- NaSrAs(110) slab (space group F-43m, cubic), 15.1 Å film: rVV10 electron affinity (EA) 3.07 eV
- NaGeBiTe3 (space group P3m1), (11-20) surface, 10.8 Å film: GGA-PBEsol electron affinity (EA) 3.92 eV
- In2S2Se(001) slab (space group C2/c, monoclinic), 6.0 Å film: LDA electron affinity (EA) 5.08 eV
- InGa3Se3S (space group Pm), sheet, 2 layers: rev-vdW-DF2 (remark: doubtful) electron affinity (EA) 4.59 eV
- Cd5SSe4(100) slab (space group I-4m2, tetragonal), 4.3 Å film: HISS electron affinity (EA) 3.47 eV
- B-Ta2O5 (space group C2/c), (001) surface, 8.0 Å film: r²SCAN electron affinity (EA) 5.25 eV [lab value: Ta2O5 (phase not stated): electron affinity = 3.3 eV]
- MgSbSe2I(100) slab (space group C2/m, monoclinic), 19.8 Å film: LDA electron affinity (EA) 4.69 eV
- Cs2AuBr7 (space group I4/mmm), (100) surface, 8.0 Å film: GGA-PBEsol electron affinity (EA) 4.99 eV
- MnFe2F8(101) slab (space group I-42m, tetragonal), 13.0 Å film: HISS (remark: not the ground state; doubtful: this k-mesh is coarse for a metal) electron affinity (EA) 6.44 eV
- MgGa2GeO6(110) slab (space group C2/c, monoclinic), 12.9 Å film: r²SCAN electron affinity (EA) 4.77 eV
- Ga2SSeTe(010) slab (space group Cc, monoclinic), 6.9 Å film: r²SCAN-L electron affinity (EA) 4.26 eV
- diyttrium triselenide (Y2Se3) (space group C2/c, monoclinic), (010) facet, 6.0 Å film: r²SCAN electron affinity (EA) 3.00 eV
- yttrium selenide fluoride (YSeF) (space group P4/nmm, tetragonal), (101) facet, 10.1 Å film: r²SCAN+D3(BJ)-ATM electron affinity (EA) 2.54 eV
- BaPdS2, (110) film, about 11 Å thick, with Pb for the outermost Ba: HSEsol electron affinity (EA) 3.99 eV
- Cd2HgTe3(100) slab (space group Pmn2_1, orthorhombic), 9.2 Å film: r²SCAN+rVV10 electron affinity (EA) 3.93 eV
- Si2Te2I (space group P-1), sheet, 1 layer: PBEsol+D3(BJ) electron affinity (EA) 3.09 eV